DFT results

compound & symmetry & system & method & result \\
\hline
Heusler Au₂InY & - & - & r2SCAN & lowest optical-branch frequency at the BZ center (negative for an imaginary mode) 66.23 cm⁻¹; electron-phonon mass enhancement parameter λ 0.777; mean free path of electrons at 300 K 5.570 nm \\
AsFrNa₂Te₄ & I4̄2m & - & PET-MAD-S 1.6 (machine-learned potential) & lowest optical-branch frequency at the BZ center (negative for an imaginary mode) 19.49 cm⁻¹ \\
IK₃O & Pm3̄m & - & N12 & lowest optical-branch frequency at the BZ center (negative for an imaginary mode) 57.66 cm⁻¹ \\
HfN₃TiV & P3m1 & (0001) biaxial strain, ε = +1.6% & PBEsol & lowest optical-branch frequency at the BZ center (negative for an imaginary mode) 136.9 cm⁻¹ \\
AgAlO₂ (silver aluminum oxide) & P3m1 & - & MACE-MPA-0+D3(BJ) (machine-learned potential) & lowest optical-branch frequency at the BZ center (negative for an imaginary mode) -40.21 cm⁻¹ \\
F₆GaY & Fm3̄m & - & LDA & lowest optical-branch frequency at the BZ center (negative for an imaginary mode) -27.97 cm⁻¹; mean high-frequency relative permittivity 2.076; zero-frequency electronic refractive index (directional average) 1.441; birefringence Δn (ne − no) 0.000 \\
Al₈CoSc₂ & P4/mmm & - & PBEsol & lowest optical-branch frequency at the BZ center (negative for an imaginary mode) 133.0 cm⁻¹; ab-plane electron-phonon resistivity at 300 K 9.297 μΩ-cm; phonon-induced electrical resistivity in the c direction at 300 K 25.95 μΩ-cm; electron-phonon mass enhancement parameter λ 0.201; mean free path of electrons at 300 K 14.41 nm \\
K₂PtCl₄ (potassium tetrachloroplatinate(II)) & P4/mmm & - & PBEsol & lowest optical-branch frequency at the BZ center (negative for an imaginary mode) 78.60 cm⁻¹; κl,avg (300 K) 0.590 W/(m K); κL perpendicular to c at 300 K 0.629 W/(m K); lattice thermal conductivity κL along c at 300 K 0.512 W/(m K); κl,avg (300 K, no isotope scattering) 0.594 W/(m K) \\